Simulation summary

Formula; Symmetry; Case; experiment; Theory; Remark; Result
TaAgLi2Te4; P-42m, No. 111; temperature: 300; -; Boltzmann equation in the hybrid HSE06; -; "HSE06-BTE ⟨κ_l⟩ at 300 K 1.73 W/(m·K); min. principal κ_L (300 K, BTE, HSE06) 1.25 W/(m·K); ratio of largest to smallest principal lattice thermal conductivity at 300 K from the phonon Boltzmann equation at the HSE06 level 2.14; mode-averaged phonon linewidth normalized by frequency at 300 K with the HSE06 hybrid functional 3.4 %; ratio of coherences' conductivity κ_C to total lattice thermal conductivity at 300 K (Boltzmann equation, HSE06) 2.53 %"
K7Ba5Cu7O12; Cm; temperature: 300; -; Boltzmann equation in the hybrid HSE06; -; "HSE06-BTE ⟨κ_l⟩ at 300 K 1.47 W/(m·K); min. principal κ_L (300 K, BTE, HSE06) 1.36 W/(m·K); ratio of largest to smallest principal lattice thermal conductivity at 300 K from the phonon Boltzmann equation at the HSE06 level 1.12; mode-averaged phonon linewidth normalized by frequency at 300 K with the HSE06 hybrid functional 4.0 %; fraction of the lattice thermal conductivity due to wave-like tunneling at 300 K with the HSE06 hybrid functional 22 %"
Be2SeS; P-4m2, No. 115; temperature: 300; -; Boltzmann equation in the hybrid HSE06; -; "HSE06-BTE ⟨κ_l⟩ at 300 K 84.09 W/(m·K); min. principal κ_L (300 K, BTE, HSE06) 67.32 W/(m·K); ratio of largest to smallest principal lattice thermal conductivity at 300 K from the phonon Boltzmann equation at the HSE06 level 1.37; mean relative phonon linewidth at 300 K (BTE, HSE06) 0.24 %; ratio of coherences' conductivity κ_C to total lattice thermal conductivity at 300 K (Boltzmann equation, HSE06) 0.07 %"
B2O3; Pbcn; temperature: 300, grain: 1000; B2O3 (amorphous): thermal conductivity 0.58 W/(m K) (300 K); Boltzmann equation in the hybrid HSE06; -; "HSE06-BTE ⟨κ_l⟩ at 300 K 89.68 W/(m·K); min. principal κ_L (300 K, BTE, HSE06) 86.35 W/(m·K); ratio of largest to smallest principal lattice thermal conductivity at 300 K from the phonon Boltzmann equation at the HSE06 level 1.09; mean relative phonon linewidth at 300 K (BTE, HSE06) 0.37 %; ratio of coherences' conductivity κ_C to total lattice thermal conductivity at 300 K (Boltzmann equation, HSE06) 0.58 %; average lattice thermal conductivity at 300 K for a grain size of 1000 nm (BTE, HSE06) 68.36 W/(m·K)"
Hf4In2Na3N8F; P-3m1, No. 164; temperature: 300; -; Boltzmann equation in the hybrid HSE06; -; "HSE06-BTE ⟨κ_l⟩ at 300 K 9.65 W/(m·K); phonon thermal conductivity κ_ph at 300 K in the direction of poorest heat conduction, calculated with HSE06 2.02 W/(m·K); ratio of the largest to the smallest principal lattice thermal conductivity at 300 K calculated with the HSE06 hybrid functional 6.7; mode-averaged phonon linewidth normalized by frequency at 300 K with the HSE06 hybrid functional 2.0 %; ratio of coherences' conductivity κ_C to total lattice thermal conductivity at 300 K (Boltzmann equation, HSE06) 3.94 %"
SnHfO4; P2/c, No. 13; temperature: 300; -; Boltzmann equation in the hybrid HSE06; -; "HSE06-BTE ⟨κ_l⟩ at 300 K 16.36 W/(m·K); phonon thermal conductivity κ_ph at 300 K in the direction of poorest heat conduction, calculated with HSE06 13.3 W/(m·K); ratio of largest to smallest principal lattice thermal conductivity at 300 K from the phonon Boltzmann equation at the HSE06 level 1.41; mean relative phonon linewidth at 300 K (BTE, HSE06) 1.08 %; ratio of coherences' conductivity κ_C to total lattice thermal conductivity at 300 K (Boltzmann equation, HSE06) 1.89 %"
Be2B2O5; Ima2, No. 46; temperature: 300; -; Boltzmann equation in the hybrid HSE06; -; "HSE06-BTE ⟨κ_l⟩ at 300 K 20.03 W/(m·K); min. principal κ_L (300 K, BTE, HSE06) 10.09 W/(m·K); ratio of largest to smallest principal lattice thermal conductivity at 300 K from the phonon Boltzmann equation at the HSE06 level 3.02; mean relative phonon linewidth at 300 K (BTE, HSE06) 1.66 %; ratio of coherences' conductivity κ_C to total lattice thermal conductivity at 300 K (Boltzmann equation, HSE06) 2.17 %"
Zn2SrP2; P-3m1, No. 164; temperature: 300; -; Boltzmann equation in the hybrid HSE06; -; "HSE06-BTE ⟨κ_l⟩ at 300 K 7.69 W/(m·K); min. principal κ_L (300 K, BTE, HSE06) 6.08 W/(m·K); ratio of largest to smallest principal lattice thermal conductivity at 300 K from the phonon Boltzmann equation at the HSE06 level 1.40; mean relative phonon linewidth at 300 K (BTE, HSE06) 2.15 %; ratio of coherences' conductivity κ_C to total lattice thermal conductivity at 300 K (Boltzmann equation, HSE06) 1.46 %"
Ni2SiO4; Fd-3m; temperature: 300, grain: 20; -; Boltzmann equation in the hybrid HSE06; without scattering by spins; "HSE06-BTE ⟨κ_l⟩ at 300 K 25.94 W/(m·K); min. principal κ_L (300 K, BTE, HSE06) 25.94 W/(m·K); ratio of largest to smallest principal lattice thermal conductivity at 300 K from the phonon Boltzmann equation at the HSE06 level 1.00; directionally averaged HSE06 κ_L at 300 K with 20 nm grains 6.8 W/(m·K)"
Zn2BeGeP2Se2; P-4m2, No. 115; temperature: 300; -; Boltzmann equation in the hybrid HSE06; -; "HSE06-BTE ⟨κ_l⟩ at 300 K 27.75 W/(m·K); min. principal κ_L (300 K, BTE, HSE06) 19.06 W/(m·K); ratio of largest to smallest principal lattice thermal conductivity at 300 K from the phonon Boltzmann equation at the HSE06 level 1.68; mean relative phonon linewidth at 300 K (BTE, HSE06) 0.62 %; ratio of coherences' conductivity κ_C to total lattice thermal conductivity at 300 K (Boltzmann equation, HSE06) 0.31 %"
CsSiAsTe; P6_3mc, No. 186; temperature: 300; -; Boltzmann equation in the hybrid HSE06; -; "HSE06-BTE ⟨κ_l⟩ at 300 K 0.72 W/(m·K); min. principal κ_L (300 K, BTE, HSE06) 0.25 W/(m·K); ratio of largest to smallest principal lattice thermal conductivity at 300 K from the phonon Boltzmann equation at the HSE06 level 6.71; mean relative phonon linewidth at 300 K (BTE, HSE06) 3.95 %; ratio of coherences' conductivity κ_C to total lattice thermal conductivity at 300 K (Boltzmann equation, HSE06) 13.14 %"
PbThMo10Re2Se4S12; P-1; temperature: 300; -; Boltzmann equation in the hybrid HSE06; -; "HSE06-BTE ⟨κ_l⟩ at 300 K 1.28 W/(m·K); min. principal κ_L (300 K, BTE, HSE06) 0.91 W/(m·K); ratio of largest to smallest principal lattice thermal conductivity at 300 K from the phonon Boltzmann equation at the HSE06 level 1.82; mean relative phonon linewidth at 300 K (BTE, HSE06) 1.21 %; ratio of coherences' conductivity κ_C to total lattice thermal conductivity at 300 K (Boltzmann equation, HSE06) 10.55 %"
VLa3O6; Cmc2_1, No. 36; temperature: 300; -; Boltzmann equation in the hybrid HSE06; without scattering by spins; "HSE06-BTE ⟨κ_l⟩ at 300 K 2.31 W/(m·K); min. principal κ_L (300 K, BTE, HSE06) 1.74 W/(m·K); ratio of largest to smallest principal lattice thermal conductivity at 300 K from the phonon Boltzmann equation at the HSE06 level 1.72"
zircon-type LuVO4; I41/amd; temperature: 300; thermal conductivity 9.77 W/(m K) (zircon type, along c); Boltzmann equation in the hybrid HSE06; -; "HSE06-BTE ⟨κ_l⟩ at 300 K 6.44 W/(m·K); min. principal κ_L (300 K, BTE, HSE06) 6.03 W/(m·K); ratio of largest to smallest principal lattice thermal conductivity at 300 K from the phonon Boltzmann equation at the HSE06 level 1.20; mean relative phonon linewidth at 300 K (BTE, HSE06) 2.25 %; ratio of coherences' conductivity κ_C to total lattice thermal conductivity at 300 K (Boltzmann equation, HSE06) 4.83 %"
LuV(BO3)2; R-3; temperature: 300, grain: 50; -; Boltzmann equation in the hybrid HSE06; without scattering by spins; "HSE06-BTE ⟨κ_l⟩ at 300 K 10.63 W/(m·K); min. principal κ_L (300 K, BTE, HSE06) 9.51 W/(m·K); ratio of largest to smallest principal lattice thermal conductivity at 300 K from the phonon Boltzmann equation at the HSE06 level 1.18; directionally averaged HSE06 κ_L at 300 K with 50 nm grains 4.9 W/(m·K)"
delafossite RhCuO2; R-3m, No. 166; temperature: 300; -; Boltzmann equation in the hybrid HSE06; -; "HSE06-BTE ⟨κ_l⟩ at 300 K 111.97 W/(m·K); min. principal κ_L (300 K, BTE, HSE06) 101.16 W/(m·K); ratio of largest to smallest principal lattice thermal conductivity at 300 K from the phonon Boltzmann equation at the HSE06 level 1.16; mean relative phonon linewidth at 300 K (BTE, HSE06) 0.32 %; ratio of coherences' conductivity κ_C to total lattice thermal conductivity at 300 K (Boltzmann equation, HSE06) 0.07 %"
TiPt2O6; C2/m, No. 12; temperature: 300; -; Boltzmann equation in the hybrid HSE06; -; "HSE06-BTE ⟨κ_l⟩ at 300 K 18.51 W/(m·K); min. principal κ_L (300 K, BTE, HSE06) 4.98 W/(m·K); ratio of largest to smallest principal lattice thermal conductivity at 300 K from the phonon Boltzmann equation at the HSE06 level 8.08; mean relative phonon linewidth at 300 K (BTE, HSE06) 3.37 %; ratio of coherences' conductivity κ_C to total lattice thermal conductivity at 300 K (Boltzmann equation, HSE06) 2.71 %"
VCu2LiSe4; P-42m, No. 111; temperature: 300; -; Boltzmann equation in the hybrid HSE06; -; "HSE06-BTE ⟨κ_l⟩ at 300 K 4.91 W/(m·K); phonon thermal conductivity κ_ph at 300 K in the direction of poorest heat conduction, calculated with HSE06 3.13 W/(m·K); ratio of the largest to the smallest principal lattice thermal conductivity at 300 K calculated with the HSE06 hybrid functional 1.9; mode-averaged phonon linewidth normalized by frequency at 300 K with the HSE06 hybrid functional 2.5 %; ratio of coherences' conductivity κ_C to total lattice thermal conductivity at 300 K (Boltzmann equation, HSE06) 1.38 %"
B6P; R-3m, No. 166; temperature: 300, grain: 2; thermal conductivity 0.38 W/(cm K) (polycrystal, 298 K, impure oligocrystalline sample); Boltzmann equation in the hybrid HSE06; -; "HSE06-BTE ⟨κ_l⟩ at 300 K 221.32 W/(m·K); min. principal κ_L (300 K, BTE, HSE06) 205.98 W/(m·K); ratio of largest to smallest principal lattice thermal conductivity at 300 K from the phonon Boltzmann equation at the HSE06 level 1.11; mean relative phonon linewidth at 300 K (BTE, HSE06) 0.13 %; ratio of coherences' conductivity κ_C to total lattice thermal conductivity at 300 K (Boltzmann equation, HSE06) 0.12 %; average lattice thermal conductivity at 300 K for a grain size of 2 nm (BTE, HSE06) 3.13 W/(m·K)"
GaSbO4; Cmmm, No. 65; temperature: 300; -; Boltzmann equation in the hybrid HSE06; -; "HSE06-BTE ⟨κ_l⟩ at 300 K 32.81 W/(m·K); phonon thermal conductivity κ_ph at 300 K in the direction of poorest heat conduction, calculated with HSE06 17.8 W/(m·K); ratio of largest to smallest principal lattice thermal conductivity at 300 K from the phonon Boltzmann equation at the HSE06 level 2.52; mean relative phonon linewidth at 300 K (BTE, HSE06) 0.94 %; ratio of coherences' conductivity κ_C to total lattice thermal conductivity at 300 K (Boltzmann equation, HSE06) 0.77 %"
AsP; Cmc21; temperature: 300; -; Boltzmann equation in the hybrid HSE06+D3; relaxed again to a c axis 7% shorter than its try's; "HSE06-BTE ⟨κ_l⟩ at 300 K 19.01 W/(m·K); min. principal κ_L (300 K, BTE, HSE06) 4.60 W/(m·K); ratio of largest to smallest principal lattice thermal conductivity at 300 K from the phonon Boltzmann equation at the HSE06 level 8.14; mean relative phonon linewidth at 300 K (BTE, HSE06) 0.38 %; ratio of coherences' conductivity κ_C to total lattice thermal conductivity at 300 K (Boltzmann equation, HSE06) 0.12 %"
Ta6Ba3Si4O26; P-62m, No. 189; temperature: 300; -; Boltzmann equation in the hybrid HSE06; -; "HSE06-BTE ⟨κ_l⟩ at 300 K 3.13 W/(m·K); mean relative phonon linewidth at 300 K (BTE, HSE06) 2.49 %; ratio of coherences' conductivity κ_C to total lattice thermal conductivity at 300 K (Boltzmann equation, HSE06) 18.16 %"